Calculated properties

Compound  System  Method  Remark  Result
Pca2_1 ZrO₂ (010) slab in vacuum (4 cation layers)  clean slab with relaxed in-plane lattice vectors, areas from the initial (as-cut) cell, polar axis along [001]  r²SCAN+rVV10  this method missed its lab check  percent change in the distance between cation planes 1 and 2 with respect to the bulk (counting inward from each surface and averaging the two) -4.3 %; percent change in the distance between cation planes 2 and 3 with respect to the bulk (counting inward from each surface and averaging the two) 0.5 %
a free-standing (001) film of 3 cation layers cut from θ (C2/m) Al2O3  indexed on a 11.8 × 2.9 × 5.6 Å cell, bare  r²SCAN+rVV10  this method missed its lab check  expansion (+) or contraction (−) of the 1–2 cation layer spacing relative to bulk (numbering starts at the face with the higher vacuum level) 0.2 %; expansion (+) or contraction (−) of the 2–3 cation layer spacing relative to bulk (numbering starts at the face with the higher vacuum level) 0.9 %
slab model of the monoclinic Hf₀.₅Zr₀.₅O₂ (100) surface (P21/c, free-standing, 6 cation layers)  alternating Hf and Zr planes, +1.5% biaxial strain, clean surfaces  r²SCAN+rVV10  this method missed its lab check  percent change in the distance between cation planes 1 and 2 with respect to the bulk (counting inward from each surface and averaging the two) -2.4 %; percent change in the distance between cation planes 2 and 3 with respect to the bulk (counting inward from each surface and averaging the two) 0.1 %; percent change in the distance between cation planes 3 and 4 with respect to the bulk (counting inward from each surface and averaging the two) -0.4 %
a free-standing (001) film of 4 cation layers cut from polar orthorhombic (Pca21) HfO2  polar axis c, with 1 × (OH⁻ added on the positive face and H⁺ added on the negative face) per 26 Å² cell  r²SCAN+rVV10  not checked against measurements  interlayer relaxation between cation layers 1 and 2 relative to the bulk (numbered from the positive polar surface) -4.2 %; interlayer relaxation between cation layers 2 and 3 relative to the bulk (numbered from the positive polar surface) 0.0 %; interlayer relaxation between cation layers 3 and 4 relative to the bulk (numbered from the positive polar surface) -1.7 %
unsupported (101) slab of rutile GeO₂ (space group P42/mnm) containing 6 cation layers  2×1 surface unit cell, area 46 Å², H₂O adsorbed on both sides, 5 on each  r²SCAN+rVV10  not checked against measurements  percent change in the distance between cation planes 1 and 2 with respect to the bulk (counting inward from each surface and averaging the two) 0.5 %; percent change in the distance between cation planes 2 and 3 with respect to the bulk (counting inward from each surface and averaging the two) -0.1 %; percent change in the distance between cation planes 3 and 4 with respect to the bulk (counting inward from each surface and averaging the two) 0.0 %
5-cation-layer brookite TiO₂(100) slab in vacuum  indices defined for lattice constants 9.2, 5.4, 5.1 Å, nothing adsorbed  r²SCAN+rVV10  this method missed its lab check  expansion (+) or contraction (−) of the 1–2 cation layer spacing relative to bulk (numbering starts at the face with the higher vacuum level) -0.7 %; expansion (+) or contraction (−) of the 2–3 cation layer spacing relative to bulk (numbering starts at the face with the higher vacuum level) -1.4 %; expansion (+) or contraction (−) of the 3–4 cation layer spacing relative to bulk (numbering starts at the face with the higher vacuum level) 0.0 %; expansion (+) or contraction (−) of the 4–5 cation layer spacing relative to bulk (numbering starts at the face with the higher vacuum level) -3.7 %
free-standing (100) film of 6 cation layers cut from body-centred tetragonal (P42/mnm) ZnO  indices defined for lattice constants 5.5, 5.5, 3.3 Å, nothing adsorbed  r²SCAN+rVV10  this method missed its lab check  percent change in the distance between cation planes 1 and 2 with respect to the bulk (counting inward from each surface and averaging the two) -4.6 %; percent change in the distance between cation planes 2 and 3 with respect to the bulk (counting inward from each surface and averaging the two) -1.1 %; percent change in the distance between cation planes 3 and 4 with respect to the bulk (counting inward from each surface and averaging the two) -0.5 %